First-principles data

r²SCAN predicts that the ScHf (20-23) surface (space group P-6m2) has a surface energy of 1.64 J/m².
r²SCAN predicts that the (11-21) surface of Zr3O (space group P6322) has a surface energy of 1.77 J/m².
r²SCAN gives the TaNb₂B₂ (210) surface (space group P4/mbm) a surface energy of 3.45 J/m².
r2SCAN+rVV10 gives the MgHg₂ZnSe₄ (101) surface (space group I-4) a surface energy of 0.54 J/m².
r²SCAN predicts that the nickel orthotitanate (100) surface (space group Fd-3m) (remark: may be polar) has a surface energy of 2.07 J/m².
r²SCAN gives the Ag₂CdSiO₄ (101) surface (space group I-4) (remark: may be polar) a surface energy of 0.71 J/m².
r²SCAN predicts that the Ca₈Ni (331) surface (space group Fm-3m) (non-spin-polarized) (remark: perhaps lowered by a distortion) has a surface energy of 0.50 J/m².
r²SCAN gives the (100) surface of Li2LaNb2O7 (space group I4/mmm) a surface energy of 1.05 J/m².
r²SCAN predicts that the MnPt₂ (118) surface (space group I4₁/amd) has a surface energy of 1.93 J/m².
r²SCAN gives the Cd₅OS₄ (118) surface (space group I-4m2) a surface energy of 0.60 J/m².
r2SCAN+rVV10 gives the (132) surface of ThRh2In2 (space group Cmc21) a surface energy of 1.39 J/m².
r²SCAN gives the (221) surface of Nb3Re2C (space group P4132) a surface energy of 2.73 J/m².
r2SCAN+rVV10 gives the (01-15) surface of Ca2Pd3 (space group R-3m) a surface energy of 0.79 J/m².
r²SCAN predicts that the Ba₇Bi₃O₂ (101) surface (space group I4/mmm) (remark: perhaps lowered by a distortion) has a surface energy of 0.46 J/m².
r²SCAN predicts that the (11-26) surface of K4Ta3NbO12 (space group R-3m) has a surface energy of 1.09 J/m².
r²SCAN gives the (111) surface of Pd4Cu3 (space group C2/m) a surface energy of 1.60 J/m².
r2SCAN+rVV10 gives the Ba₃Si₄P₆ (011) surface (space group P2₁/m) a surface energy of 0.74 J/m².
r²SCAN predicts that the A15 Mo₃Os (210) surface (space group Pm-3n) has a surface energy of 3.14 J/m².
r²SCAN predicts that the (101) surface of Cu12Al3Si (space group P4/mmm) has a surface energy of 1.43 J/m².
r²SCAN gives the Mn₂AlCr₃Se₈ (01-12) surface (space group R-3m) a surface energy of 0.68 J/m².
r²SCAN predicts that the D8m pentamolybdenum trisilicide (110) surface has a surface energy of 2.47 J/m².
r²SCAN predicts that the SrZr(BO₃)₂ (10-14) surface (space group R-3) has a surface energy of 0.86 J/m².
r²SCAN gives the Zr₁₂Tl₃Sn (111) surface (space group Pmmm) a surface energy of 1.69 J/m².
r²SCAN predicts that the (100) surface of Sr4Nb5O15 (space group C2/m) has a surface energy of 1.43 J/m².
r²SCAN predicts that the (201) surface of Ba4Hf3TiO12 (space group P4/mmm) (remark: may be polar) has a surface energy of 1.41 J/m².
r²SCAN gives the (11-20) surface of LiPd2PtB (space group P-62m) a surface energy of 1.49 J/m².
r²SCAN predicts that the Nb₃Ga₂ (210) surface (space group P4/mbm) has a surface energy of 2.52 J/m².
r²SCAN predicts that the Y₃Pt (021) surface (space group Pnma) has a surface energy of 1.12 J/m².
r2SCAN+D4 gives the 2H-tungsten diselenide (0001) surface a surface energy of 0.17 J/m².
r2SCAN+rVV10 gives the (100) surface of Y5Cu2Te2 (space group Cmce) a surface energy of 0.63 J/m².
r²SCAN predicts that the Sr₄Cd₃Si₅ (10-13) surface (space group P-6m2) has a surface energy of 0.78 J/m².
r²SCAN predicts that the Sc₄NiRh (312) surface (space group I422) has a surface energy of 1.38 J/m².